Na3BeF5 [P4/nmm] by r2SCAN, of the electrons alone, at long wavelengths => index of refraction 1.331, birefringence Δn 0.002